With r2SCAN+rVV10, we obtain for 8-formula-unit perovskite BaTiO3 supercell with 1 K for Ba and 1 Ta for Ti (unstressed Cm phase, single quasi-random configuration, pseudocubic frame with a ≤ b ≤ c) (remark: not checked against measurements; the cell is polar, so this may be a frozen ferroelectric's response; includes local shifts around the defects) a polarization P from ionic displacements and formal charges of 20.5 μC cm⁻².
With r2SCAN+rVV10, we obtain for a perovskite cell of 8 SrTiO3 units with co-substitution of 3 Sr by Nd and 3 Ti by Al (SG P1, 1 SQS cell, unstressed, pc axes a ≤ b ≤ c) (remark: not checked against measurements; the cell is polar, so this may be a frozen ferroelectric's response; omits the quantum motion that keeps real SrTiO3 non-polar; includes local shifts around the defects) a polarization P from ionic displacements and formal charges of 2.6 μC cm⁻².
With GGA-PBEsol, we obtain for a perovskite cell of 8 BaTiO3 units with co-substitution of 2 Ba by Nd and 2 Ti by Al (unstressed Cm phase, single quasi-random configuration, pseudocubic frame with a ≤ b ≤ c) (remark: not checked against measurements; the cell is polar, so this may be a frozen ferroelectric's response; includes local shifts around the defects) a polarization P from ionic displacements and formal charges of 12.2 μC cm⁻².
Calculations on RP Ba4Ti3O10 (epitaxial (001) film at -2% misfit strain, I4/mmm symmetry, axes referred to the undistorted Ruddlesden-Popper cell, a ≤ b) with LDA (remark: not checked against measurements; functionals disagree on whether it's polar; the soft mode is very sensitive to the pseudopotentials) yield a polarization P from ionic displacements and formal charges of 0.0 μC cm⁻².
Calculations on rutile TiO2 with 2 Sc for Ti and 1 O vacancy in 24 formula units (lowest arrangement found, stress-free, space group P1, the ideal rutile cell's axes a ≤ b) with LDA (remark: not checked against measurements; the cell is polar, so this may be a frozen ferroelectric's response; undoped rutile TiO2 comes out much too soft; includes local shifts around the defects) yield a polarization P from ionic displacements and formal charges of 1.6 μC cm⁻².
Calculations on PbTiO3 in its perovskite form ((110) layer biaxially strained by +2%, P1 space group, pseudocubic a axis no longer than b) with r2SCAN+rVV10 (remark: not checked against measurements; the cell is polar, so this may be a frozen ferroelectric's response) yield a polarization P from ionic displacements and formal charges of 58.8 μC cm⁻².
With GGA-PBEsol, we obtain for perovskite SrZrO3 with 2 substitutional Nb_Zr and 1 V_Sr in 8 formula units (lowest-energy configuration found, zero stress, space group P1, pseudocubic axes with a ≤ b ≤ c) (remark: not checked against measurements; the cell is polar, so this may be a frozen ferroelectric's response; includes local shifts around the defects) a polarization P from ionic displacements and formal charges of 5.3 μC cm⁻².
Calculations on perovskite BaZrO3 with 1 Zn for Ba in 8 formula units (stress-free, space group P1, pseudocubic axes a ≤ b ≤ c) with r2SCAN+rVV10 (remark: not checked against measurements; the cell is polar, so this may be a frozen ferroelectric's response; includes local shifts around the defects) yield a polarization P from ionic displacements and formal charges of 15.9 μC cm⁻².
With GGA-PBEsol, we obtain for a (100) superlattice of rutile TiO2 and HfO2 (7 and 1 cation planes in turn, stress-free, space group P2, the ideal rutile cell's axes) (remark: not checked against measurements; the rutile cell can't hold a distortion that may lower it; functionals disagree on whether it's polar; the cell is polar, so this may be a frozen ferroelectric's response; undoped rutile TiO2 comes out much too soft) a polarization P from ionic displacements and formal charges of 16.2 μC cm⁻².
Calculations on perovskite (SrZrO3)_8 containing 1 substitutional Mg at Sr positions (σ = 0, SG Pm, a_pc ≤ b_pc ≤ c_pc) with r2SCAN+rVV10 (remark: not checked against measurements; the cell is polar, so this may be a frozen ferroelectric's response; includes local shifts around the defects) yield a polarization P from ionic displacements and formal charges of 15.3 μC cm⁻².
With LDA, we obtain for TiO2:Gd,F (rutile, 1 Gd_Ti + 1 F_O in 16 f.u.) (lowest-energy configuration found, relaxed to zero stress, space group Cm, parent rutile axes with a ≤ b) (remark: not checked against measurements; the rutile cell can't hold a distortion that may lower it; the cell is polar, so this may be a frozen ferroelectric's response; undoped rutile TiO2 comes out much too soft; includes local shifts around the defects) a polarization P from ionic displacements and formal charges of 7.7 μC cm⁻².
Calculations on perovskite (CaTiO3)_8 containing 1 substitutional Pb at Ca positions (σ = 0, SG Pm, a_pc ≤ b_pc ≤ c_pc) with r2SCAN+rVV10 (remark: not checked against measurements; the perovskite cell's tilts and polarity may come from its cation order; the cell is polar, so this may be a frozen ferroelectric's response; includes local shifts around the defects) yield a polarization P from ionic displacements and formal charges of 10.6 μC cm⁻².
With LDA, we obtain for TiO2:P,Li (rutile, 3 P_Ti + 1 Li_Ti in 16 f.u.) (most stable configuration found, cell and ions fully relaxed, P1 symmetry, ideal rutile axes (a ≤ b)) (remark: not checked against measurements; the rutile cell can't hold a distortion that may lower it; the cell is polar, so this may be a frozen ferroelectric's response; undoped rutile TiO2 comes out much too soft; includes local shifts around the defects) a polarization P from ionic displacements and formal charges of 37.3 μC cm⁻².